compound; space group; experiment; method; remark; heat of formation [eV per atom]
YCuAu2; I4/mmm; -; DFT (PBEsol); -; -0.50
NiSi2; Cmce, No. 64; NiSi2 (Fm-3m): formation enthalpy = -85.8 kJ/mol; DFT (PBEsol); -; -0.42
HfTiTaSn; P4mm, No. 99; -; HSE06 hybrid DFT; -; -0.25
CrRh2; P6_3/mmc, No. 194; -; r2SCAN+rVV10; -; -0.01
GaAl3N3Bi; P3m1, No. 156; -; r2SCAN meta-GGA; doubtful: it includes the strain energy of another functional's geometry; -1.03
IrPtGe; F-43m; -; HSE06 hybrid DFT; -; -0.41
B2PSb; R3m, No. 160; -; MACE-MPA-0+D3(BJ) (machine-learned potential); -; 0.14
Nb4VGe; Amm2; -; r2SCAN meta-GGA; -; -0.16
ordered BaCdSi0.25Ge0.75; I4mm, No. 107; -; MS0; doubtful: it includes the strain energy of another functional's geometry; -0.45
YIr4In; F-43m; -; r2SCAN+rVV10; -; -0.42
CsN3; P4/mmm, No. 123; CsN3 (I4/mcm): formation enthalpy = -9.92 kJ/mol; DFT-LDA; -; -0.39
Sr4ZnAl; P4/mmm, No. 123; -; PET-OMat-S (machine-learned potential); -; -0.11
ZrNiSi; P4/nmm; -; rMS-RPBEl; -; -0.88
chalcopyrite CuGaTe2; -; formation enthalpy = -168.2 kJ/mol; r2SCAN meta-GGA; -; -0.35
La3YTe4F4; P2/m, No. 10; -; PET-MAD-S 1.6 (machine-learned potential); -; -2.91
ordered K0.75Rb0.25SrBi; I4mm, No. 107; -; HSE06 hybrid DFT; -; -0.78
YAl2Ge2; P-3m1; -; r2SCAN meta-GGA; -; -0.49
ordered Cd0.625Hg0.125Zn0.25Se; P3m1, No. 156; -; DFT (PBEsol); -; -0.53
Mg2Zr2Au2AgZn; P-4m2, No. 115; -; HSE06 hybrid DFT; -; -0.43
Zn3Si; P6_3/mmc, No. 194; -; DFT-LDA; -; 0.22
AlBiS2; P2/c, No. 13; -; PET-OMat-S (machine-learned potential); -; -0.74
Ti4N3O; Cmmm, No. 65; -; MACE-MPA-0 (machine-learned potential); -; -1.99
Cs2H2FCl3; Fmm2, No. 42; -; optB88-vdW; -; -1.91
Zr2PdNi3Al2; P3m1, No. 156; -; optB86b-vdW; -; -0.68
Ta2V4C3; P3m1; -; SevenNet-0 (machine-learned potential); -; -0.50
FeCd2Ag; P4/mmm; -; MACE-MPA-0 (machine-learned potential); -; 0.16
BaTe3; Cmcm, No. 63; -; DFT-LDA; -; -0.77
NaIrS2; P-3m1, No. 164; -; rev-vdW-DF2; -; -0.80
Mg3CuAl3Si2; P-62m, No. 189; -; rVV10; -; -0.09
In2Bi2S5; P-3m1, No. 164; -; rVV10; -; -0.52
TiMoTe4; P-6m2, No. 187; -; r2SCAN+rVV10; -; -0.50
CaMgGa3; I-4m2, No. 119; -; r2SCAN+SOC; -; -0.44